crystal; symmetry; system; theory; total magnetic moment per atom [μB/atom]
LaMnZn2; No. 123; under biaxial strain of -0.75% in the (001) plane; DFT (PBEsol); 0.8